DFT results

At the r2SCAN+rVV10 level, one HCl molecule in glassy GeSe2 (remark: not checked against measurements; a learned potential made the glass; in some cells the gas only turns or shifts at the saddle, or the barrier is only a lower bound for its path, or a lower path may be missing, or counted from a lower form of the glass, or the top is approximate, as no saddle converged, or one of the path's saddles is unconfirmed, so the barrier may be too low) shows a migration barrier from the lowest-energy site to the highest saddle point on the most favorable path through the glass, median across 5 simulation cells of 0.88 eV and an E_diff incl. ZPE (top of easiest path through the glass vs. lowest site, median of 5 cells) of 0.88 eV.